Computed values

A magnesium substitutional on indium in bixbyite indium oxide (space group Ia-3, No. 206) (charge +1, spin 1, on the In site with 6 O at a mean 2.19 Å, about C1 symmetry, nucleus: In with 6 O at 2.13 to 2.20 Å, 2.2 Å from the atom with the most spin) was studied in PBEsol on HSE06 geometries (remark: a lower, rearranged state exists; the isotropic part lacks core polarization), where its ¹¹⁵In isotropic hyperfine constant equals -53.8 MHz and its ¹¹⁵In dipolar hyperfine coupling T (A∥ = A$_{iso}$ + 2T) equals -1.05 MHz. Within DFT-HSE06, an oxygen–hafnium defect pair (O$_{i}$–Hf$_{In}$) in IGZO (space group P2/m, No. 10) (Ga and Zn ordered in rows, charge +2, spin 1/2, on the In site with 6 O at a mean 2.19 Å, about Cs symmetry, nucleus: In with 6 O at 2.09 to 2.27 Å, 2.98 Å from the atom with the most spin, mean of 2 alike) (remark: the isotropic part lacks core polarization) is found to have a ¹¹⁵In isotropic hyperfine constant of -42.5 MHz and a ¹¹⁵In dipolar hyperfine coupling T (A∥ = A$_{iso}$ + 2T) of 6.87 MHz.